Simulation summary

Task: estimate the HISS result for V_Al near the Si3N4/Al0.25Ga0.75N interface on the polar faces of Al0.25Ga0.75N (5.8 Å into the Al0.25Ga0.75N from interface 1, the metal face, (0001), of Al0.25Ga0.75N against Si3N4, site bonded to 4 N) (remark: one site in one model; the defect moves or rebonds away from this site; the same calculation in HSE06 missed its lab check).
Answer: effective correlation energy U_eff at charge state +3 1.24 eV, effective correlation energy U_eff at charge state +2 -0.40 eV, effective correlation energy U_eff at charge state +1 -0.40 eV and effective correlation energy U_eff at charge state 0 0.81 eV

Task: estimate the r2SCAN+rVV10 result for S adsorbed on clean Ge(100)-p(2×2) with tilted dimers, 0.8 atoms/nm² (cell area 1.28 nm²) (remark: from a provisional projection).
Answer: average S–Ge ICOHP of added S bonded to 2 Ge -5.17 eV and ICOBI_avg (S–Ge) for added S with 2 S–Ge bonds 0.91

Task: estimate the optB88-vdW//rev-vdW-DF2 result for the reaction Ni(CH2CHCH2)Cp(g) + 3 CH3CH(CH3)OH(g) → Ni(s) + 3 CH3C(CH3)O(g) + 8/3 CH3CHCH2(g) (remark: this method missed its lab check, putting depositions too far uphill).
Answer: ΔE_elec of reaction -0.26 eV, reaction free energy ΔG(T = 200 °C, pi = 1 bar for each gas) -2.22 eV, reaction free energy ΔG(T = 300 °C, pi = 1 bar for each gas) -2.58 eV and reaction free energy ΔG(T = 400 °C, pi = 1 bar for each gas) -2.94 eV

Q: What does HSE06 give for Au on Cd's site in zinc-blende CdTe (F-43m) (net spin 1 μB at charge 0 and 0 μB at charge -1)?
A: The ΔQ (0/-1) is 3.85 amu^½ Å and the maximum displacement of any atom between the q = 0 and q = -1 geometries is 0.09 Å.

Task: estimate the rev-vdW-DF2 result for NH3 on the Si-terminated (10-12) surface of NbSi2 precovered with 5.9 N/nm² (A = 1.53 nm²) (remark: the surface itself rearranges; the layer rearranges into a lower form than its reference; an adsorbed state may be short-lived).
Answer: net QTAIM charge on the adsorbate 0.05 e, adsorbate-induced work function change -0.98 eV and highest harmonic vibrational frequency of the adsorbate 3433 cm⁻¹

Q: What does PBEsol on r2SCAN geometries give for one impact of a neutral 50 eV Ar atom on bare Si0.5Ge0.5(100), with buckled dimers (p(2×2)) (incident along the normal, aimed at a point 0.1 Å from the middle of the widest gap between the top atoms, on a line that passes 0.51 Å from Ge 2.9 Å below the top and 1.52 Å from Ge 4.3 Å below the top, slab at 0 K) (remark: not checked against measurements; the slab is thin for this impact; not converged with the k-mesh; one trajectory, not a mean)?
A: The permanent energy change of the relaxed substrate and any sputtered or scattered species at rest, referenced to the unbombarded substrate and free projectile is 6.55 eV.

Task: estimate the ωB97M-V/SMD//B3LYP-D4 with no outer waters result for [Fe(C2H4NO2)(OH)(H2O)3]⁰(aq) (octahedral, quintet, ligand bound by 1 amine N and 1 carboxyl O; ligand, in any protonation state: glycinate).
Answer: HOMO energy level (E_HOMO) -7.973 eV, lowest virtual orbital energy εL (possibly a diffuse state) 0.627 eV, solvation energy ΔE_solv in implicit solvent -213.2 kJ/mol and net dipole moment 7.57 D

Q: What does r2SCAN+rVV10 give for the reaction La-O + NH3 → La-NH2 + H-O of one molecule with one La-O bond in La2Hf2O7 (amorphous) (one typical reaction site, bond length 2.57 Å, first shell of the attacked La: 6 O, of the leaving O: 4 La at 97°, 98° and 146° to the bond) (remark: this method missed its lab check on reaction energies; a learned potential made the glass; other bonds change too; the search is unsure in glasses with a metal; the attacked bond doesn't fully break)?
A: The ΔE_rxn (vs. free molecule + empty glass, negative = favourable) is 0.81 eV.